Simulation summary

Calculations on wurtzite BeO with 8.33% Mg on the cation sublattice (no applied stress, one quasirandom Be44Mg4O48 supercell, single-domain homogeneous reversal by way of the h-BN-type structure) with r2SCAN+rVV10 (remark: not checked against measurements) yield a polarization switching barrier of 270.2 meV per formula unit and an E_reversed − E_initial (dopants fixed in place) of 0.3 meV per formula unit.

With r2SCAN+rVV10, we obtain for Pca2₁ HfO2 with Mg on 6.25% and Nb on 12.5% of the cation sites (zero stress, single Hf26Nb4Mg2O64 SQS cell, homogeneous polarization switching with polar and spacer layers interchanged) (remark: not checked against measurements) a polarization switching barrier of 64.6 meV per formula unit, an E_reversed − E_initial (dopants fixed in place) of 2.2 meV per formula unit and a P_s = ΔP/2 along the c axis of 53.7 μC/cm2.

With DFT-LDA, we obtain for wurtzite AlN with Ca on 16.7% of the cation sites and Si on 16.7% of the cation sites ((0001) film at +1% biaxial strain, one quasi-random Al32Ca8Si8N48 cell, lowest unconstrained path found for polarization reversal in 48 formula units) (remark: not checked against measurements) a polarization switching barrier of 63.6 meV per formula unit.

Calculations on wurtzite GaN with 16.7% In on the cation sublattice (film orientation (0001), +3% biaxial strain, single quasi-random Ga40In8N48 supercell, lowest unconstrained path located for switching 48 formula units) with r2SCAN+rVV10 (remark: not checked against measurements) yield a polarization switching barrier of 100.7 meV per formula unit.

Calculations on Sn-doped polar orthorhombic Hf0.5Zr0.5O2 (Pca2₁) with Sn on 6.25% of cation sites (film orientation (111), biaxial strain 0%, one Hf15Zr15Sn2O64 SQS, switching path: uniform, via Pbcm, oxygen through the cation planes) with HSE06 on r2SCAN+rVV10 geometries (remark: not checked against measurements) yield a polarization switching barrier of 182.0 meV per formula unit.

With HSE06 on r2SCAN+rVV10 geometries, we obtain for gallium-doped wurtzite ZnO (4.17% of the cation sites) with 2.08% compensating cation vacancies (zero pressure, single Zn45Ga2O48 SQS realization, lowest switching path found with all atoms free to move independently, 48 f.u.) (remark: not checked against measurements) a polarization switching barrier of 42.4 meV per formula unit.

With HSE06 on r2SCAN+rVV10 geometries, we obtain for wurtzite Al0.75Sc0.25N with Zr on 6.25% of the cation sites and compensating vacancies on 2.08% of the cation sites ((0001) film at +1% biaxial strain, one quasi-random Al32Sc12Zr3N48 cell, uniform polarization reversal through the layered hexagonal structure) (remark: not checked against measurements) a polarization switching barrier of 147.8 meV per formula unit.

Calculations on polar orthorhombic HfO2 (No. 29) with 3.12% of the anions replaced by N and 1.56% of the O sites vacant to balance charge ((111) film, +2% biaxial strain, Hf32O61N2 supercell, uniform polarization reversal via the tetragonal phase) with DFT-LDA (remark: not checked against measurements; the tetragonal structure is distorted) yield a polarization switching barrier of 50.3 meV per formula unit, an E_reversed − E_initial (dopants fixed in place) of -0.1 meV per formula unit and a P_s = ΔP/2 along the c axis of 48.3 μC/cm2.

Calculations on GaN (wurtzite), Ca content 25% and Sn content 25% of cation sites (zero pressure, single Ga24Ca12Sn12N48 SQS realization, lowest switching path found with all atoms free to move independently, 48 f.u.) with HSE06 on r2SCAN+rVV10 geometries (remark: not checked against measurements) yield a polarization switching barrier of 62.8 meV per formula unit.

With r2SCAN meta-GGA, we obtain for AlN (wurtzite), Ca content 16.7% and Hf content 16.7% of cation sites (biaxially strained (+2%) (0001) film, single Al32Ca8Hf8N48 SQS, coherent polarization reversal through the layered hexagonal phase) (remark: not checked against measurements) a polarization switching barrier of 209.0 meV per formula unit, an E_reversed − E_initial (dopants fixed in place) of -15.2 meV per formula unit and a P_s = ΔP/2 along the c axis of 101.2 μC/cm2.

With r2SCAN meta-GGA, we obtain for Sn-doped polar orthorhombic HfO2 (Pca2₁) with Sn on 6.25% of cation sites (uniform switching through the tetragonal structure, (001) film, ε_biax = -2%, one quasirandom Hf30Sn2O64 cell) (remark: not checked against measurements) a polarization switching barrier of 89.5 meV per formula unit, an E_reversed − E_initial (dopants fixed in place) of 0.6 meV per formula unit and a P_s = ΔP/2 along the c axis of 57.4 μC/cm2.

Calculations on GaN (wurtzite), Ca content 16.7% and Zr content 16.7% of cation sites (film orientation (0001), -2% biaxial strain, single quasi-random Ga32Ca8Zr8N48 supercell, lowest unconstrained path located for switching 48 formula units) with r2SCAN meta-GGA (remark: not checked against measurements) yield a polarization switching barrier of 60.7 meV per formula unit.

Calculations on polar orthorhombic (Pca21) ZrO2 with Sc on 6.25% of the cation sites and V on 6.25% of the cation sites (stress-free, one quasi-random Zr28Sc2V2O64 cell, uniform polarization reversal with oxygen crossing the cation planes, through Pbcm) with r2SCAN meta-GGA (remark: not checked against measurements) yield a polarization switching barrier of 125.8 meV per formula unit, an E_reversed − E_initial (dopants fixed in place) of 3.3 meV per formula unit and a P_s = ΔP/2 along the c axis of 82.0 μC/cm2.

With DFT (PBEsol), we obtain for polar orthorhombic (Pca21) HfO2 with Sc on 12.5% of the cation sites and Mo on 6.25% of the cation sites (stress-free, one quasi-random Hf26Sc4Mo2O64 cell, uniform polarization reversal with oxygen crossing the cation planes, through Pbcm) (remark: not checked against measurements) a polarization switching barrier of 171.3 meV per formula unit, an E_reversed − E_initial (dopants fixed in place) of -0.1 meV per formula unit and a P_s = ΔP/2 along the c axis of 71.5 μC/cm2.

Calculations on vacancy-compensated Ba-doped Pca2₁ HfO2, Ba on 6.25% of cation sites and vacancies on 3.12% of O sites (film orientation (111), biaxial strain -2%, one Hf30Ba2O62 SQS, switching path: uniform, via Pbcm, oxygen through the cation planes) with HSE06 on r2SCAN+rVV10 geometries (remark: not checked against measurements) yield a polarization switching barrier of 136.2 meV per formula unit.

With DFT-LDA, we obtain for wurtzite ZnO with 25% Be on the cation sublattice (biaxially strained (+1%) (0001) film, single Zn36Be12O48 SQS, coherent polarization reversal through the layered hexagonal phase) (remark: not checked against measurements) a polarization switching barrier of 226.5 meV per formula unit, an E_reversed − E_initial (dopants fixed in place) of -2.5 meV per formula unit and a P_s = ΔP/2 along the c axis of 91.2 μC/cm2.

Calculations on Pca2₁ Hf0.5Zr0.5O2 with Y on 3.12% and P on 3.12% of the cation sites (zero pressure, single Hf15Zr15YPO64 SQS realization, lowest switching path found with all atoms free to move independently, 32 f.u.) with r2SCAN+rVV10 (remark: not checked against measurements; its saddle is one of uniform reversal) yield a polarization switching barrier of 25.4 meV per formula unit.

Calculations on Pca2₁ HfO2 with Al on 6.25% and Ta on 6.25% of the cation sites (film orientation (001), biaxial strain -2%, one Hf28Al2Ta2O64 SQS, switching path: uniform, via Pbcm, oxygen through the cation planes) with r2SCAN meta-GGA (remark: not checked against measurements) yield a polarization switching barrier of 153.6 meV per formula unit, an E_reversed − E_initial (dopants fixed in place) of 1.0 meV per formula unit and a P_s = ΔP/2 along the c axis of 72.5 μC/cm2.

Calculations on Pca2₁ HfO2 with Y on 12.5% and W on 6.25% of the cation sites (zero stress, one Hf26Y4W2O64 SQS supercell, coherent switching path through the t-phase) with DFT (PBEsol) (remark: not checked against measurements; probably an upper bound) yield a polarization switching barrier of 36.3 meV per formula unit.

With r2SCAN+rVV10, we obtain for Ti-doped polar orthorhombic HfO2 (Pca2₁) with Ti on 12.5% of cation sites (film orientation (111), -2% biaxial strain, single quasi-random Hf28Ti4O64 supercell, lowest unconstrained path located for switching 32 formula units) (remark: not checked against measurements) a polarization switching barrier of 21.1 meV per formula unit.

Calculations on Pca2₁ ZrO2 with Zn on 6.25% and Mo on 6.25% of the cation sites (zero pressure, single Zr28Zn2Mo2O64 SQS realization, lowest switching path found with all atoms free to move independently, 32 f.u.) with r2SCAN+rVV10 (remark: not checked against measurements; the saddle is unconfirmed; its saddle is one of uniform reversal) yield a polarization switching barrier of 10.6 meV per formula unit.

Calculations on Pca2₁ HfO2 with Y on 3.12% and P on 3.12% of the cation sites (zero stress, one Hf30YPO64 SQS supercell, coherent switching path through the t-phase) with r2SCAN+rVV10 (remark: not checked against measurements; probably an upper bound) yield a polarization switching barrier of 30.2 meV per formula unit.

With DFT-LDA, we obtain for the polar o-phase of Hf0.5Zr0.5O2 (Pca2₁) (film orientation (101), biaxial strain -1%, one Hf16Zr16O64 SQS, switching path: uniform, via Pbcm, oxygen through the cation planes) (remark: not checked against measurements) a polarization switching barrier of 140.2 meV per formula unit and a P_s = ΔP/2 along the c axis of 65.8 μC/cm2.

With DFT-LDA, we obtain for polar orthorhombic (Pca21) ZrO2 with La on 6.25% of the cation sites and compensating vacancies on 1.56% of the O sites ((111) film at 0% biaxial strain, one quasi-random Zr30La2O63 cell, lowest unconstrained path found for polarization reversal in 32 formula units) (remark: not checked against measurements) a polarization switching barrier of 23.7 meV per formula unit.

With r2SCAN+rVV10, we obtain for GaN (wurtzite), Zn content 8.33% and Zr content 8.33% of cation sites (film orientation (0001), +2% biaxial strain, single quasi-random Ga40Zn4Zr4N48 supercell, lowest unconstrained path located for switching 48 formula units) (remark: not checked against measurements) a polarization switching barrier of 94.3 meV per formula unit.

With DFT-LDA, we obtain for vacancy-compensated Nd-doped Pca2₁ HfO2, Nd on 6.25% of cation sites and vacancies on 1.56% of O sites ((001) film, -2% biaxial strain, Hf30Nd2O63 SQS cell, homogeneous polarization switching with polar and spacer layers interchanged) (remark: not checked against measurements) a polarization switching barrier of 63.7 meV per formula unit, an E_reversed − E_initial (dopants fixed in place) of 33.3 meV per formula unit and a P_s = ΔP/2 along the c axis of 55.6 μC/cm2.

With DFT (PBEsol), we obtain for AlN (wurtzite), Be content 16.7% and Zr content 16.7% of cation sites (no applied stress, one quasirandom Al32Be8Zr8N48 supercell, single-domain homogeneous reversal by way of the h-BN-type structure) (remark: not checked against measurements) a polarization switching barrier of 136.2 meV per formula unit, an E_reversed − E_initial (dopants fixed in place) of -3.1 meV per formula unit and a P_s = ΔP/2 along the c axis of 116.5 μC/cm2.

With r2SCAN+rVV10, we obtain for Pca2₁ HfO2 with Sr on 3.12% and Ta on 6.25% of the cation sites (zero pressure, single Hf29Ta2SrO64 SQS realization, lowest switching path found with all atoms free to move independently, 32 f.u.) (remark: not checked against measurements) a polarization switching barrier of 58.5 meV per formula unit.

Calculations on the polar o-phase of ZrO2 (Pca2₁) ((101) film, biaxial strain ε = +2%, lowest-lying unconstrained +P to −P path found, 32 f.u.) with HSE06 on r2SCAN+rVV10 geometries (remark: not checked against measurements; its saddle is one of uniform reversal) yield a polarization switching barrier of 23.3 meV per formula unit.

Calculations on vacancy-compensated Ca-doped Pca2₁ Hf0.25Zr0.75O2, Ca on 6.25% of cation sites and vacancies on 3.12% of O sites (zero pressure, single Zr23Hf7Ca2O62 SQS realization, lowest switching path found with all atoms free to move independently, 32 f.u.) with r2SCAN+rVV10 (remark: not checked against measurements) yield a polarization switching barrier of 26.7 meV per formula unit.

With DFT-LDA, we obtain for Pca2₁ ZrO2 with 3.12% Sc on cation sites and 1.56% Cl on anion sites (zero pressure, single Zr31ScO63Cl SQS realization, lowest switching path found with all atoms free to move independently, 32 f.u.) (remark: not checked against measurements; the saddle is unconfirmed) a polarization switching barrier of 40.3 meV per formula unit.

Calculations on Sn-doped polar orthorhombic ZrO2 (Pca2₁) with Sn on 6.25% of cation sites (film orientation (001), 0% biaxial strain, single quasi-random Zr30Sn2O64 supercell, lowest unconstrained path located for switching 32 formula units) with DFT (PBEsol) (remark: not checked against measurements) yield a polarization switching barrier of 35.0 meV per formula unit.